OH-terminated amorphous SiO2 (4.1 OH nm⁻²), MoF6 adsorbed on a full inhibitor layer of bis(dimethylamino)dimethylsilane (bound by SiMe2(NMe2)2 + H* → SiC4H12N* + C2H7N; 2.1 per nm²), at a gas pressure of 10 Pa, in a 1.45 nm² simulation cell; transition-state theory on rev-vdW-DF2//r2SCAN+rVV10 (remark: not checked against measurements; one patch of a glass that a learned potential made; the slab has a lower form; with estimated vibrations); log10 of the equilibrium site occupancy (fraction of sites) by the intact molecule at 400 °C, neglecting reactions -7.8
bare W(110) surface, (cyclopentadienyl)trimethoxohafnium adsorbed on a full inhibitor layer of acetic acid (bound by AcOH → C2H3O2* + ½ H2; 7.4 per nm²), less one molecule per cell,, at a gas pressure of 10 Pa, in a 1.48 nm² simulation cell; transition-state theory on rev-vdW-DF2//r2SCAN+rVV10 (remark: not checked against measurements; with estimated vibrations); log10 of the equilibrium site occupancy (fraction of sites) by the intact molecule at 250 °C, neglecting reactions -13.4
OH-terminated amorphous Al2O3 (7.2 OH nm⁻²), Mo(CO)6 adsorbed on a full inhibitor layer of benzotriazole (bound by benzotriazole + OH* → C6H4N3* + H2O; 3.6 per nm²), at a gas pressure of 10 Pa, in a 1.11 nm² simulation cell; transition-state theory on r2SCAN+rVV10 (remark: not checked against measurements; one patch of a glass that a learned potential made; the slab has a lower form; with estimated vibrations); log10 of the equilibrium site occupancy (fraction of sites) by the intact molecule at 250 °C, neglecting reactions -7.5
clean TiN(100), dicarbonyl(methylcyclopentadienyl)(nitrosyl)molybdenum adsorbed on a full inhibitor layer of acetylacetone (enol) (bound by Hacac → C5H7O2* + ½ H2; 3.4 per nm²), less one molecule per cell,, at a gas pressure of 10 Pa, in a 1.78 nm² simulation cell; transition-state theory on rev-vdW-DF2//r2SCAN+rVV10 (remark: not checked against measurements; it binds more strongly between the inhibitors; with estimated vibrations); log10 of the equilibrium site occupancy (fraction of sites) by the intact molecule at 250 °C, neglecting reactions -10.5
amorphous Si3N4 surface with 4.3 NH2 nm⁻² and 4.3 NH nm⁻², tetrakis(dimethylamido)hafnium adsorbed on a full inhibitor layer of 2,2,6,6-tetramethyl-3,5-heptanedione (enol) (bound by Hthd + NH2* → C11H19O2* + NH3; 1.7 per nm²), less one molecule per cell,, at a gas pressure of 10 Pa, in a 1.16 nm² simulation cell; transition-state theory on HSE06-D3(BJ)//r2SCAN+rVV10 (remark: not checked against measurements; one patch of a glass that a learned potential made; the reference layer relaxed to a lower form; the slab has a lower form; with estimated vibrations); log10 of the equilibrium site occupancy (fraction of sites) by the intact molecule at 250 °C, neglecting reactions -5.2
OH-terminated amorphous HfO2 (6.7 OH nm⁻²), H2O adsorbed on a full inhibitor layer of trichloro(propyl)silane (bound by Si(nPr)Cl3 + H* → SiC3H7Cl2* + HCl; 2.5 per nm²), at a gas pressure of 10 Pa, in a 1.19 nm² simulation cell; transition-state theory on rev-vdW-DF2//r2SCAN+rVV10 (remark: r2SCAN+rVV10 missed its lab check on layers' densities and losses; one patch of a glass that a learned potential made); log10 of the equilibrium site occupancy (fraction of sites) by the intact molecule at 250 °C, neglecting reactions -6.2
(2×1)-reconstructed Si0.5Ge0.5(100) with each dimer atom capped by one H, SiH2Cl2 adsorbed, at a gas pressure of 10 Pa, in a 1.22 nm² simulation cell; transition-state theory on r2SCAN+rVV10 (remark: not checked against measurements; one random arrangement of the alloy); log10 of the equilibrium site occupancy (fraction of sites) by the intact molecule at 250 °C, neglecting reactions -9.5
bare Ru(0001), dichlorobis(cyclopentadienyl)hafnium adsorbed on a full inhibitor layer of acetylacetone (enol) (bound by Hacac → C5H7O2* + ½ H2; 2.5 per nm²), less one molecule per cell,, 1.57 nm² cell, gas at 10 Pa; transition-state theory on r2SCAN+rVV10 (remark: not checked against measurements; with estimated vibrations); log10 of the equilibrium site occupancy (fraction of sites) by the intact molecule at 250 °C, neglecting reactions -2.4
amorphous TiO2 surface with 4.1 OH groups per nm² after Ru(tmm)(CO)3 reacts with O-H* to form O-Ru(CO)3(tmm·H)*, H2 adsorbed, at a gas pressure of 10 Pa, in a 1.46 nm² simulation cell; transition-state theory on rev-vdW-DF2//r2SCAN+rVV10 (remark: not checked against measurements; one patch of a glass that a learned potential made); log10 of the equilibrium site occupancy (fraction of sites) by the intact molecule at 250 °C, neglecting reactions -9.1
bare Mo(110) surface, MoOF4 adsorbed on a full inhibitor layer of butanethiol (bound by BuSH → C4H9S* + ½ H2; 5.9 per nm²), at a gas pressure of 10 Pa, in a 1.54 nm² simulation cell; transition-state theory on optB88-vdW//r2SCAN+rVV10 (remark: not checked against measurements; it binds more strongly between the inhibitors; rates may be too high at low temperature; the adsorbed precursor is ionized, so this holds only at about one per cell; with estimated vibrations); log10 of the equilibrium site occupancy (fraction of sites) by the intact molecule at 400 °C, neglecting reactions -3.9
bare Cu(111) surface, tetrakis(dimethylamido)hafnium adsorbed on a full inhibitor layer of 2,2,6,6-tetramethyl-3,5-heptanedione (enol) (bound by Hthd → C11H19O2* + ½ H2; 1.3 per nm²), less one molecule per cell,, at a gas pressure of 10 Pa, in a 1.48 nm² simulation cell; transition-state theory on optB88-vdW//r2SCAN+rVV10 (remark: not checked against measurements; with estimated vibrations); log10 of the equilibrium site occupancy (fraction of sites) by the intact molecule at 250 °C, neglecting reactions -2.2
m-ZrO2(-111) hydroxylated with 4.5 bridging OH nm⁻², tetrakis(dimethylamido)zirconium adsorbed on a full inhibitor layer of (dimethylamino)trimethylsilane (bound by SiMe3(NMe2) + H* → SiC3H9* + C2H7N; 3.0 per nm²), at a gas pressure of 10 Pa, in a 1.33 nm² simulation cell; transition-state theory on ωB97M-V//r2SCAN+rVV10 (remark: not checked against measurements; with estimated vibrations); log10 of the equilibrium site occupancy (fraction of sites) by the intact molecule at 250 °C, neglecting reactions -8.2